Calculated properties

InGaAlAs3 (space group Cm) by GFN1-xTB (tight binding) -> softest optical mode frequency at q = 0 (negative if unstable) 20.46 cm^-1
BaCaTiO4 (space group I4mm) by MACE-MPA-0 (machine-learned potential) -> softest optical mode frequency at q = 0 (negative if unstable) -93.83 cm^-1
Mg2LaNbO6 (space group Fm-3m) by SevenNet-l3i5 (machine-learned potential) -> softest optical mode frequency at q = 0 (negative if unstable) -273.7 cm^-1
Sc2Al2BN5 (space group R3m) by PET-MAD-S 1.6 (machine-learned potential) -> softest optical mode frequency at q = 0 (negative if unstable) -191.1 cm^-1
Ga4P2AsSb (space group R3m) by DFT (PBE) -> softest optical mode frequency at q = 0 (negative if unstable) 42.50 cm^-1
PtPd3Si4 (space group P4mm) by PET-OMat-S (machine-learned potential) -> softest optical mode frequency at q = 0 (negative if unstable) 69.84 cm^-1
Ba2SnVO6 (space group P4/mmm) by PET-OMat-S (machine-learned potential) -> softest optical mode frequency at q = 0 (negative if unstable) -486.2 cm^-1
Ga2AlInSe6 (space group Cm) by SevenNet-l3i5 (machine-learned potential) -> softest optical mode frequency at q = 0 (negative if unstable) 35.51 cm^-1
boron nitride (BN), two-dimensional crystal by PET-OMAD-S (machine-learned potential) -> softest optical mode frequency at q = 0 (negative if unstable) 764.7 cm^-1
Pt2LaZn (space group P4/mmm) by DFT (r2SCAN) -> softest optical mode frequency at q = 0 (negative if unstable) 52.58 cm^-1
In4Se3S (space group P3m1) by SevenNet-0+D3(BJ) (machine-learned potential) -> softest optical mode frequency at q = 0 (negative if unstable) 18.10 cm^-1
germanium (Ge) (space group I4/mmm) by Tersoff (force field) -> softest optical mode frequency at q = 0 (negative if unstable) 155.3 cm^-1
zinc blende gallium arsenide (space group F-43m), (001) in-plane biaxial strain of -2.4%, no out-of-plane cell relaxation by Tersoff (force field) -> softest optical mode frequency at q = 0 (negative if unstable) 369.9 cm^-1
cadmium metagermanate (CdGeO3) (space group R-3c), biaxially strained by -2% in the (0001) plane by DFT (PBEsol) -> softest optical mode frequency at q = 0 (negative if unstable) 41.92 cm^-1, direction-averaged optical dielectric constant 4.984, long-wavelength refractive index n∞ averaged over polarisation directions 2.233
ScAg2 (space group I4/mmm), under uniaxial strain of +1.5% in the [110] direction by DFT (PBE) -> softest optical mode frequency at q = 0 (negative if unstable) 110.9 cm^-1
copper thiophosphate (Cu3PS4) (space group Pm) by PET-OMAD-S (machine-learned potential) -> softest optical mode frequency at q = 0 (negative if unstable) 53.86 cm^-1
Sc3BSn (space group Pm-3m), -1% uniaxial strain along [111] by DFT (PBE) -> softest optical mode frequency at q = 0 (negative if unstable) 123.2 cm^-1
Li3In (space group I4/mmm), with the lattice vectors of Li3Al by DFT (PBEsol) -> softest optical mode frequency at q = 0 (negative if unstable) 160.8 cm^-1
B2NP (space group P3m1) by PET-OMat-S (machine-learned potential) -> softest optical mode frequency at q = 0 (negative if unstable) 265.6 cm^-1
Hf3Mo3CN5 (space group P3m1) by MACE-MPA-0 (machine-learned potential) -> softest optical mode frequency at q = 0 (negative if unstable) -101.6 cm^-1
cubic RbPbI3 (space group Pm-3m) by MS2 -> softest optical mode frequency at q = 0 (negative if unstable) -26.34 cm^-1
Ca2SnVO6 (space group P4/mmm) by PET-OMat-S (machine-learned potential) -> softest optical mode frequency at q = 0 (negative if unstable) -130.4 cm^-1
InGaPAs (space group P-4m2) by GFN1-xTB (tight binding) -> softest optical mode frequency at q = 0 (negative if unstable) 31.60 cm^-1
TiSiC2 (space group R3m) by DFT (PBE) -> softest optical mode frequency at q = 0 (negative if unstable) 172.0 cm^-1
Co2GaAl (space group P4/mmm), +3% axial strain along [110] at fixed cross-section by PET-OMat-S (machine-learned potential) -> softest optical mode frequency at q = 0 (negative if unstable) 161.7 cm^-1
Al2AsSb (space group P3m1), biaxially strained by -2% in the (0001) plane by DFT (PBEsol) -> softest optical mode frequency at q = 0 (negative if unstable) 32.83 cm^-1
LiMg (space group P-6m2), biaxially strained by -0.75% in the (10-10) plane by DFT (PBE) -> softest optical mode frequency at q = 0 (negative if unstable) 146.1 cm^-1
LiCa2BiO4 (space group P4/mmm) by MACE-MPA-0 (machine-learned potential) -> softest optical mode frequency at q = 0 (negative if unstable) -206.5 cm^-1
NbWFe2Ga4Ge4 (space group I-42m) by MACE-MPA-0 (machine-learned potential) (remark: not the ground state) -> softest optical mode frequency at q = 0 (negative if unstable) -40.14 cm^-1
Al3P2As (space group P3m1), biaxially strained by -3.6% in the (0001) plane by DFT (PBEsol) -> softest optical mode frequency at q = 0 (negative if unstable) 69.61 cm^-1, direction-averaged optical dielectric constant 8.709
Cd5S2Se2Te (space group I-4m2), under uniaxial strain of -4.5% in the [001] direction by PBEsol+D3 -> softest optical mode frequency at q = 0 (negative if unstable) 15.35 cm^-1
CoPt (space group Imm2) by EAM (force field) -> softest optical mode frequency at q = 0 (negative if unstable) 85.66 cm^-1